Simulation summary

Crystal; Symmetry; System; Theory; Remark; E_f [eV]
Zn3CdS2Te2; #6; neutral native Cd interstitial (Cd_i), 32-atom cell, μi = μi(pure element); GAM; doubtful: it includes the strain energy of another functional's geometry; 3.29
AgRhGeS4; Imma; neutral Rh vacancy, 28-atom cell, from the pure elements; r²SCAN+rVV10; -; 4.77
PtSeTe; #156; neutral antisite Se on the Pt sublattice (SePt) (site 2 of 5), 45-atom cell, μi = μi(pure element); r²SCAN; doubtful: it includes the strain energy of another functional's geometry; 1.89
Ag3AuS2; C2/c; neutral Au-on-Ag antisite (6-fold site), 24-atom cell, from the pure elements; r²SCAN; -; 0.27
SnGe5C2; #1; neutral antisite Ge on the C sublattice (GeC) (next to 4 Ge), 32-atom cell, μi = μi(pure element); HSE06; doubtful: it includes the strain energy of another functional's geometry; -1.55
Cu4Sc2YMg; #166; neutral vacancy on the Sc sublattice (VSc), 32-atom cell, μi = μi(pure element); optPBE-vdW; doubtful: it includes the strain energy of another functional's geometry; 1.66
BaSi6; #63; neutral native Si interstitial (Si_i), 28-atom cell, Si-rich growth conditions; HSE06; doubtful: it includes the strain energy of another functional's geometry; 2.46
Ga8As5Sb3; #25; neutral vacancy on the Ga sublattice (VGa) (site 3 of 6), 32-atom cell, μi = μi(pure element); PBEsol; -; 2.68